r2SCAN+SOC predicts that Cs<sub>3</sub>Au<sub>2</sub>I (Immm) (uniaxial strain ∥ [001]: -2%) has a calculated direct band gap of 3.022 eV.

DFT-HSE06 gives wurtzite SiC (ε<sub>biax</sub> = +1.5% in the (11-20) plane, all other strains zero) a calculated direct band gap of 5.046 eV. In experiments on unstrained SiC (cubic, F-43m), the smallest direct gap is 6.0 eV (300 K).

BEEF-vdW predicts that MgHfIrAl (F-43m) has a calculated direct band gap of 1.341 eV.

HISS+SOC gives Cd3Hg2ZnS6 (P3m1) a calculated direct band gap of 1.727 eV and an orientationally averaged effective hole mass (harmonic average) of 0.423 m₀.